According to r²SCAN on HSE06 geometries, Fe_Ga-Sn_Ga in wurtzite gallium nitride (charge 0, spin 2, about Cs symmetry, nucleus: Ga with 4 N at 1.92 to 1.96 Å, 3.08 Å from the atom with the most spin, mean of 2 alike) has a ⁶⁹Ga quadrupole coupling constant of -6.82 MHz and a Voronoi atomic spin population ρ of 0.006 electrons.